First-principles data

* FrKI2 (space group R-3m, No. 166), -1.5% (0001) biaxial strain: PBEsol static dielectric constant 6
* LaScGa2 (space group P4/mmm), -1% uniaxial strain along [001]: r2SCAN (remark: without LO-TO splitting) highest zone-center phonon 202 cm⁻¹